Computed values

Crystal	System	Theory	Remark	Result
interstitial O near the interface of amorphous HfO2 on amorphous In3GaZn2O8	2.8 Å into the amorphous HfO2 from interface 1, bonded to 3 Hf + 1 O at charge +2, bonded to 3 Hf at charge -2	HSE	one site in one model; one charge is only metastable; the glass itself may hold the carrier; the defect moves or rebonds away from this site; this method missed its lab check	thermodynamic transition level ε(+2/0) relative to the valence band maximum of amorphous In3GaZn2O8 -0.28 eV; conduction band minimum of amorphous In3GaZn2O8 minus the (+2/0) charge transition level 2.54 eV; thermodynamic transition level ε(+2/0) relative to the valence band maximum of amorphous HfO2 0.16 eV; conduction band minimum of amorphous HfO2 minus the (+2/0) charge transition level 5.39 eV
extra H atom at an interstitial site near the amorphous Al2O3/amorphous In3GaZn2O8 interface	within amorphous Al2O3, 5.8 Å off interface 1, attached to 1 O in charge state q = +1, to 2 Al in charge state q = -1	HISS	one site in one model; one charge is only metastable; its depth differs with its charge; the same calculation in HSE06 missed its lab check	thermodynamic transition level ε(+1/0) relative to the valence band maximum of amorphous In3GaZn2O8 5.76 eV; thermodynamic transition level ε(+1/-1) relative to the valence band maximum of amorphous In3GaZn2O8 4.08 eV